Calculated properties

According to HSEsol, triclinic Co1 O32 Se8 Te7 in P1 has a cell volume per atom of 15.2 Å³/atom.
According to r²SCAN+rVV10, monoclinic As1 Mn1 S3 in C2/m has a calculated smallest direct bandgap minus fundamental bandgap of an isolated layer of 0.13 eV, an IP of the freestanding monolayer of 6.11 eV, a work function difference ΔΦ between the two faces of a free-standing layer of 0.00 eV, a calculated ΔE_g (free-standing 1L − bulk) of 0.21 eV and a net sheet magnetisation of a free-standing layer of 0 μB per nm².
According to an optimally tuned hybrid (PBE-based, with a spin-orbit correction), triclinic La8 O26 Si5 Sn1 Sr2 in P1 has a calculated energy difference ΔE_g between the smallest direct and fundamental band gaps using the optimally tuned (OT) hybrid of 0.00 eV.
According to r²SCAN+rVV10, olivine-type LiScSiO₄ has a theoretical density of 3.23 g/cm³, a formation energy ΔE_cp relative to the most competing phases of -16 meV per atom and a cohesive energy per atom of 6.40 eV atom⁻¹.
At the DFT (r2SCAN) level, TlMgBr3 in Cmcm shows a cell volume per atom of 28.8 Å³/atom.
At the DFT (PBEsol) level, cubic Ba1 Nb1 O6 Sr1 Zr1 in F4̄3m shows a theoretical density of 6.08 g/cm³, a formation energy ΔE_cp relative to the most competing phases of 41 meV per atom and a density of states at the Fermi energy of 0.21 per eV per atom.
At the DFT (r2SCAN) level, the (111) face of monoclinic Be1 Si1 Zr2 in P2₁/m shows a workfunction of 4.09 eV.
At the DFT (r2SCAN) level, a neutral N vacancy in tetragonal Al2 Ge1 N4 Zn1 in I4̄2m (N-rich) shows a defect formation enthalpy ΔH_f of 4.74 eV.
According to DFT (r2SCAN), cubic B2 N4 Sr3 in Pm3̄m has a net magnetic moment μ of 0.00 μB/atom.
According to DFT (r2SCAN), tetragonal Fe2 Pt1 in I4/mmm has a theoretical density of 12.83 g/cm³, a formation energy ΔE_cp relative to the most competing phases of 51 meV per atom, a cohesive energy per atom of 5.20 eV atom⁻¹ and a density of states at the Fermi energy of 0.86 per eV per atom.
At the DFT (r2SCAN) level, monoclinic Ge24 In1 Pt11 in P2/m shows a net magnetic moment μ of 0.00 μB/atom.
According to RPBE, the (001) face of tetragonal Nb3 Se2 in I4/mmm has a hydrogen adsorption energy calculated with the RPBE functional of 0.63 eV.